Computed values

Compound  Symmetry  Case  Functional  Remark  Result
Ga2TeS2  I41md  Te_Ga  r2SCAN+rVV10 with HSE06 band edges  further charges may be stable  PL band width W(300 K) for electron capture by the 0 state 0.39 eV
K6Pb2O5  P-1  (101) face, O termination above 2 K, from the bulk band edges  DFT-r2SCAN  -  electron affinity 0.07 eV
UOF4  R3m  (11-20) surface, ending in 2 F over F, from the bulk band edges  DFT-HSE06  -  electron affinity 6.11 eV
InS  I4/mmm  In vacancy, in the growth that favours it most  r2SCAN with HSE06 band edges  -  formation energy at the VBM for charge state +1 2.54 eV; formation energy at the VBM for charge state 0 2.17 eV; formation energy at the VBM for charge state -1 2.17 eV
magnesium gallate (MgGa2O4)  P4122  (110) face, a half-occupied layer of Ga termination above MgGaO4, from the bulk band edges  DFT-HSE06  -  IP 7.32 eV
HgGeS  Pmmn  (012) face, S termination above Hg  r2SCAN+rVV10  -  work function Φ 4.40 eV
LiGaSi2O6 clinopyroxene  C2/c  Mg_Ga  r2SCAN with HSE06 band edges  further charges may be stable; The perfect crystal gains by a distortion that a defect or a carrier set off in another calculation, so it is probably unstable at 0 K, and these numbers are for the undistorted form  (1-/0) CTL above the VBM 1.91 eV; (1-/0) CTL below the CBM 4.60 eV
Ba3Ho4O9  R32  (0001) face, Ho termination above 3 O  DFT-r2SCAN  -  surface relaxation Δz of the outer Ho atoms (relative to the slab center, outward positive) -0.37 angstrom
W2MnB2  P4/mbm  (100) face, Mn termination above B  DFT-r2SCAN  -  work function Φ 4.02 eV
BaSr4Au2O8  I4/mmm  Sr vacancy, in the growth that favours it most  r2SCAN with HSE06 band edges  further charges may be stable  formation energy at the VBM for charge state -1 3.80 eV; formation energy at the VBM for charge state -2 4.75 eV
Li2ZnSiO4  Pmn21  (110) surface, ending in Zn over O  DFT-r2SCAN  -  occupied surface-state energy referenced to the valence band top 0.29 eV; surface LUMO depth below the bulk conduction band minimum 0.12 eV; direction-averaged surface stress (tensile positive) -0.4 N/m
D023 hafnium trialuminide  -  (101) face, a half-occupied layer of Al termination above Al, Al and Hf  DFT-r2SCAN  -  direction-averaged surface stress (tensile positive) 2.0 N/m